Calculated properties

compound, case, functional, Voronoi spin population of the atom [electrons]
4H-SiC, "defect pair of vanadium replacing silicon and arsenic replacing silicon, 4H polytype, charge 0, spin 1, on the hexagonal site of Si and the quasi-cubic site of Si, about Cs symmetry, nucleus: Si with 4 C at 1.85 to 1.90 Å, 3.02 Å from the atom with the most spin, mean of 2 alike", DD-PBE0 on HSE06 geometries, 0.010